According to GW (G0W0 from r2SCAN), Mg2TaN3 [C2/c] has a calculated E_gap of 3.0 eV.
At the r2SCAN level, orthorhombic NaBF₄ shows a second-order elastic constant C44 of 17.2 GPa, a second-order elastic constant C55 of 3.9 GPa and a second-order elastic constant C66 of 14.9 GPa.
At the r2SCAN level, BaCaAuSi3 [Fmmm] shows an imaginary part of the dielectric constant due to interband transitions at 0.5 eV of 25, an imaginary part of the dielectric constant due to interband transitions at 0.75 eV of 21, an imaginary part of the dielectric constant due to interband transitions at 1 eV of 10, an imaginary part of the dielectric constant due to interband transitions at 1.25 eV of 8.5, an imaginary part of the dielectric constant due to interband transitions at 1.5 eV of 10 and an imaginary part of the dielectric constant due to interband transitions at 2 eV of 14.
According to HSE06, Ca₃NbN₃ [Cmcm] has a calculated Eg (direct) of 1.20 eV and a calculated band-gap energy (incl. SOC) of 1.20 eV.
At the r2SCAN+U level, RbFe(SO₄)₂ [P3̄] shows a Bader volume averaged over Rb sites of 26.4 Å³, a Bader volume averaged over Fe sites of 7.5 Å³, a Bader volume averaged over S sites of 3.5 Å³ and a Bader volume averaged over O sites of 15.6 Å³.
At the r2SCAN level, LaZnPO [R3̄m] shows an effective mass of conduction electrons within the a–b plane of 0.23 m₀ and a me* along c of 3.5 m₀.
According to r2SCAN+U, K3Cu2F7 [I4/mmm] has a largest on-site spin moment (sphere-integrated) of 0.80 μB.
According to r2SCAN, LaPt₂B [P6₂22] has a ρ × λ (worst axis) of 36.0 ×10⁻¹⁶ Ω m².